Computed values

At the r2SCAN+rVV10 level, the reaction Ru(dmbd)(CO)3 → Ru(dmbd)(CO)2* + CO (Ru(dmbd)(CO)3 = tricarbonyl(2,3-dimethylbutadiene)ruthenium) on H-terminated Si0.5Ge0.5(100)-(2×1) (one H per dimer atom) (1.22 nm² cell) (remark: one random arrangement of the alloy) shows a dTS(Ru–C) of the bond cleaved in the reaction of 2.59 Å and a lower bound on the imaginary frequency along the reaction coordinate at the transition state of 90 1/cm.

According to r2SCAN+rVV10, the reaction Ru(dmbd)(CO)3 → Ru(CO)3* + dmbd* (Ru(dmbd)(CO)3 = tricarbonyl(2,3-dimethylbutadiene)ruthenium) on Ru(0001) surface with a full monolayer of hydrogen adsorbed at fcc sites (1.01 nm² cell) (remark: crowded by its periodic images; the saddle may be that of another motion) has a Ru-C interatomic distance at the TS geometry (min. of 4 bonds broken in the reaction) of 4.88 Å, a longest ruthenium–carbon distance in the transition state among the 4 such bonds broken in the reaction of 6.12 Å, a lower bound on the imaginary frequency along the reaction coordinate at the transition state of 188 1/cm and a zero-point energy of the transition state less that of the separated reactants of -0.08 eV.

At the r2SCAN+rVV10 level, the reaction Ru(tmm)(CO)3 → Ru(tmm)(CO)2* + CO* (Ru(tmm)(CO)3 = tricarbonyl(trimethylenemethane)ruthenium) on bare Cu(110) (1.08 nm² cell) shows a dTS(Ru–C) of the bond cleaved in the reaction of 2.78 Å and a lower bound on the imaginary frequency along the reaction coordinate at the transition state of 110 1/cm.

At the r2SCAN+rVV10 level, the reaction Ru(PhEt)(Et-chd) → RuC16H22(H)* (in which its Ru-C bond parts, with what it took from the surface in brackets; Ru(PhEt)(Et-chd) = (1-ethyl-1,4-cyclohexadiene)(ethylbenzene)ruthenium) on (101) face of α-cristobalite (SiO2) bearing 4.9 silicon–hydrogen bonds per square nanometer (1.63 nm² cell) shows a dTS(Ru–C) of the bond cleaved in the reaction of 3.32 Å and a lower bound on the imaginary frequency along the reaction coordinate at the transition state of 86 1/cm.

At the r2SCAN+rVV10 level, the reaction Ru(dmbd)(CO)3 → Ru(dmbd)(CO)2* + CO* (Ru(dmbd)(CO)3 = tricarbonyl(2,3-dimethylbutadiene)ruthenium) on clean (110)-oriented NiAl surface (0.92 nm² cell) shows a dTS(Ru–C) of the bond cleaved in the reaction of 2.52 Å, a lower bound on the imaginary frequency along the reaction coordinate at the transition state of 44 1/cm and a zero-point energy of the transition state less that of the separated reactants of -0.02 eV.